Crystal  Case  Method  Remark  Free-surface segregation energy from a substitutional site in bulk NiSi2 (negative if bound) (antisite atom on the TaN fracture surface) [eV]
Si substituting for Ni at the coincidence interface of Si-terminated NiSi2(111) with Ta-terminated WC-type TaN(0001)  one antisite atom per 0.88 nm², 7:12 coincidence of surface cells, 10.9° rotation, TaN strained by -1% and -1%  DFT-r2SCAN  not checked against measurements; an idealized interface, with no sites tried inside the TaN; the host has moments that may be an artifact; the conductor would break within itself first  -1.18